## Be₂B₂O₅ (Cmc2₁, no. 36), temperature: 300
r²SCAN results
r2SCAN BTE lattice thermal conductivity along c at 300 K: 87.53 W/(m K)

## Fe₉AsTe₇ (P4mm, no. 99)
r²SCAN results
compression modulus: 23 GPa

## RaPtH3 (C2/c)
r²SCAN+rVV10 results
atomic volume: 16 Å³/atom

## Rb3CuO2F2 (Immm), (105) surface
r²SCAN results
surface energy γ: 0.3 J/m²

## LiZrNiIn intermetallic (F4̄3m, no. 216)
r²SCAN results
formation energy: -0.5 eV per atom

## HgH₂PO₄ (P2₁/c, no. 14)
HSE results
theoretical min. direct gap: 4.55 eV
theoretical Eg (with SOC): 4.57 eV

## L10 NiCu
r²SCAN, quasi-harmonic to first order results
r2SCAN-calculated average linear thermal expansivity at T = 300 K: 13.0 10⁻⁶/K
average linear thermal expansion coefficient from 300 to 1000 K calculated with r2SCAN: 14.0 10⁻⁶/K
Grüneisen γ (300 K, r²SCAN): 1.99
(∂P/∂T)_V at 300 K (r2SCAN): 7.21 MPa/K

## KF (P63/mmc)
r²SCAN results
formation energy: -2.9 eV per atom
measured: KF (B1, Fm-3m): formation enthalpy = -568.61 kJ/mol, or -2.9466 eV/atom (298 K)